DFT results

compound, space group, case, method, remark, result
ordered Si0.75Ge0.25O2, P1, "Al on the Si site (site 1 of 3), 1 in 6", MACE-MPA-0 (machine-learned potential), -, substitution energy 1.4 eV
AlB2N3(010) surface, Cm, 4.0 Å film, PBE, -, VBM depth below vacuum 5.2 eV
ScInAlN3(010) surface, Imm2, 6.7 Å film, PBEsol, -, calculated E_gap 1.5 eV
CuCrS2(11-20) surface, R3m, 5.2 Å film, PBE, doubtful: it includes the strain energy of another functional's geometry, surface energy γ 0.7 J/m^2